r2SCAN+D3(BJ)-ATM run on TiO2-II, Ti-site K, sublattice concentration 1/8 finished: substitution energy = 11.73 eV
SG4 run on Ti2WNi in Fm-3m finished: mean density of states in a window of roughly ±0.4 eV centred on EF = 0.719 states/eV per atom
GGA-PBEsol run on cubic Sc2Pd in No. 227, Sc-site Lu (14-fold site), sublattice concentration 1/16 finished: substitution energy = 0.03 eV
r2SCAN+D3(BJ) run on orthorhombic Cs4Au2AsP in No. 38 (remark: doubtful: it includes the strain energy of another functional's geometry) finished: E_f = -0.59 eV/atom
MS2 run on orthorhombic GaAl2As3(010) in No. 31, 12.1 Å thick film finished: IP = 5.33 eV
r2SCAN meta-GGA run on TaMo10 in C2/m, (110) surface, 8.3 Å film finished: nearest-neighbor distance averaged over all atoms = 2.568 Å, distance between the top and bottom atomic planes of the slab = 7.386 Å, shortest interatomic distance = 2.445 Å
HISS run on monoclinic Y3Cu4Si2(001) in No. 12, 7.7 Å thick film finished: mean density of states in a window of roughly ±0.2 eV centred on EF = 0.356 states/eV per atom
BLYP run on tetragonal BaSr3Pd in No. 107 finished: mean density of states in a window of roughly ±0.2 eV centred on EF = 0.689 states/eV per atom
AM05 run on tetragonal YGaAl6N8 in No. 111, neutral Cu at an interstitial site, 32-atom supercell, elemental reference states (remark: doubtful: it includes the strain energy of another functional's geometry) finished: defect formation energy = 5.17 eV
HSE06 hybrid DFT run on Y4CNSe2 in P2/m, B substituting for N, 1 in 4 finished: substitution energy = 2.66 eV
r2SCAN meta-GGA run on rhombohedral Ti2CoAl(11-20) in No. 160, 4.3 Å thick film finished: mean density of states in a window of roughly ±0.2 eV centred on EF = 0.713 states/eV per atom, spin polarisation near the Fermi level = -0.75 %, maximum spin magnetic moment on a single atom = 1.560 Bohr magnetons
vdW-DF-C09 run on Tl2HfCl4I2 in C2/m finished: E_f = -1.65 eV/atom
SOGGA run on CaV2O5 in Pmmn, In substituting for Ca, 1 in 4 (remark: doubtful) finished: total spin magnetic moment of the cell = 0.012 Bohr magnetons, maximum spin magnetic moment on a single atom = 0.883 Bohr magnetons
r2SCAN+rVV10 run on trigonal TiTa3Nb2C3 in No. 156, neutral C monovacancy (site 1 of 3), 36-atom supercell, elemental reference states (remark: doubtful: it includes the strain energy of another functional's geometry) finished: defect formation energy = 3.24 eV
r2SCAN meta-GGA run on tetragonal Nb8Ir in No. 139 finished: E_f = -0.21 eV/atom
r2SCAN meta-GGA run on Ni6Co3Cu2Al in Immm finished: mean density of states in a window of roughly ±0.4 eV centred on EF = 0.807 states/eV per atom, spin polarisation near the Fermi level = -59.65 %, maximum spin magnetic moment on a single atom = 2.055 Bohr magnetons